According to rVV10, monoclinic W2MoZrTe8 (space group Pm, No. 6) has an average distance from Mo to its 8 nearest neighbors of 2.859 Å and an average distance from W to its 8 nearest neighbors of 2.869 Å.